## the gas-phase dissociative ionization e⁻ + MoBr2(CO) → MoBr(CO)⁺ + Br + 2 e⁻
PBE0-D3(BJ)//ωB97X-D3(BJ) results
remark: not checked against measurements
thermodynamic threshold energy at 0 K: 10.99 eV

## gas-phase ion-pair formation e⁻ + BCl(NEtMe) → BCl⁻ + NEtMe⁺ (rearranged) + e⁻
B2GP-PLYP-D3(BJ)//ωB97X-D3(BJ) results
remark: not checked against measurements
thermodynamic threshold energy at 0 K: 8.99 eV

## gas-phase ion-pair formation e⁻ + SnMe3(OSiMe3) → SnMe3⁺ + OSiMe3⁻ + e⁻
PBE0-D3(BJ)//ωB97X-D3(BJ) results
remark: not checked against measurements
thermodynamic threshold energy at 0 K: 7.73 eV

## dissociative attachment of a free electron to RuCl(CO) (gas phase, products Ru(CO)⁻ and Cl)
B2GP-PLYP-D3(BJ)//ωB97X-D3(BJ) results
remark: not checked against measurements; a ground state's spin is unsure; spin-contaminated
thermodynamic threshold energy at 0 K: 2.38 eV

## gas-phase electron-impact dissociative ionization Sn(SH) + e⁻ → Sn⁺ + SH + 2e⁻
r2SCAN-D4//ωB97X-D3(BJ) results
remark: not checked against measurements
thermodynamic threshold energy at 0 K: 10.30 eV

## gas-phase electron-impact ion-pair formation Si₂H₆ + e⁻ → SiH₃⁺ + SiH₃⁻ + e⁻
PBE0-D3(BJ)//ωB97X-D3(BJ) results
remark: not checked against measurements
thermodynamic threshold energy at 0 K: 10.07 eV

## e + AlH₂I → H + AlHI+ + 2e (dissociative ionization, gas phase)
CCSD(T)//ωB97X-D3(BJ) results
remark: not checked against measurements
thermodynamic threshold energy at 0 K: 10.61 eV

## gas-phase dipolar dissociation e⁻ + ZnCl₂(PH₃) → ZnCl₂⁻ + PH₃⁺ + e⁻
r2SCAN-D4//ωB97X-D3(BJ) results
remark: not checked against measurements
thermodynamic threshold energy at 0 K: 8.93 eV

## the gas-phase ion-pair formation e⁻ + ReI4 → ReI3⁺ + I⁻ + e⁻
B2GP-PLYP-D3(BJ)//ωB97X-D3(BJ) results
remark: not checked against measurements
thermodynamic threshold energy at 0 K: 7.02 eV

## the gas-phase dissociative electron attachment e⁻ + SbHBr → SbH + Br⁻
CCSD(T)//ωB97X-D3(BJ) results
remark: not checked against measurements
thermodynamic threshold energy at 0 K: -0.73 eV

## dissociative attachment of a free electron to CHClBrI (gas phase, products CHClI⁻ and Br)
PBE0-D3(BJ)//ωB97X-D3(BJ) results
remark: not checked against measurements
thermodynamic threshold energy at 0 K: 0.93 eV

## gas-phase dissociative ionization e⁻ + Rh(EtCp)(C2H4)2 → Rh(EtCp)(C2H4)⁺ + C2H4 + 2 e⁻
r2SCAN-D4//ωB97X-D3(BJ) results
remark: not checked against measurements
thermodynamic threshold energy at 0 K: 8.19 eV

## dissociative attachment of a free electron to InOBr (gas phase, products InO⁻ and Br)
PBE0-D3(BJ)//ωB97X-D3(BJ) results
remark: not checked against measurements
thermodynamic threshold energy at 0 K: 0.63 eV

## O⁻ formation from gaseous FeOBr₂ by electron-induced ion-pair dissociation, leaving FeBr₂⁺
CCSD(T)//ωB97X-D3(BJ) results
remark: not checked against measurements; some of this molecule's thresholds have a large triples correction
thermodynamic threshold energy at 0 K: 10.84 eV

## the gas-phase dissociative ionization e⁻ + MoO2ClBr → MoO2Cl + Br⁺ + 2 e⁻
ωB97M-V//ωB97X-D3(BJ) results
remark: not checked against measurements
thermodynamic threshold energy at 0 K: 15.10 eV

## the gas-phase dissociative ionization e⁻ + AsH2(vinyl) → AsH(vinyl) + H⁺ + 2 e⁻
CCSD(T)//ωB97X-D3(BJ) results
remark: not checked against measurements
thermodynamic threshold energy at 0 K: 16.57 eV

## e + GeCl(OH)₃ → Cl + Ge(OH)₃+ + 2e (dissociative ionization, gas phase)
r2SCAN-D4//ωB97X-D3(BJ) results
remark: not checked against measurements
thermodynamic threshold energy at 0 K: 11.82 eV

## electron-impact cracking of MoO(OH)₂ gas to MoO(OH)⁺ + OH + 2e⁻
ωB97M-V//ωB97X-D3(BJ) results
remark: not checked against measurements; a ground state's spin is unsure
thermodynamic threshold energy at 0 K: 12.25 eV

## the gas-phase dissociative electron attachment e⁻ + Ni(CO)2(NCMe) → Ni(CO)(NCMe)⁻ + CO, NCMe: acetonitrile
ωB97M-V//ωB97X-D3(BJ) results
remark: not checked against measurements; the double hybrid and the other functionals disagree
thermodynamic threshold energy at 0 K: 0.88 eV

## electron-impact dissociative attachment of TiHF₂ gas forming TiF₂ and H⁻
r2SCAN-D4//ωB97X-D3(BJ) results
remark: not checked against measurements
thermodynamic threshold energy at 0 K: 2.08 eV

## the gas-phase dissociative electron attachment e⁻ + Ta(O)Me → TaMe + O⁻
ωB97M-V//ωB97X-D3(BJ) results
remark: not checked against measurements; spin-contaminated
thermodynamic threshold energy at 0 K: 6.34 eV

## the gas-phase dissociative ionization e⁻ + TiF3(NH2) → TiF3⁺ + NH2 + 2 e⁻
ωB97M-V//ωB97X-D3(BJ) results
remark: not checked against measurements
thermodynamic threshold energy at 0 K: 12.88 eV

## gas-phase ion-pair formation e⁻ + Li(Me-amd) → Li⁺ + Me-amd⁻ + e⁻, Me-amd: N,N'-dimethylacetamidinato
CCSD(T)//ωB97X-D3(BJ) results
remark: not checked against measurements
thermodynamic threshold energy at 0 K: 7.47 eV

## gas-phase reaction e + AlCl₂(NiPr₂) → NiPr₂⁺ + AlCl₂⁻ + e (ion-pair formation, rearranged cation)
ωB97M-V//ωB97X-D3(BJ) results
remark: not checked against measurements
thermodynamic threshold energy at 0 K: 6.68 eV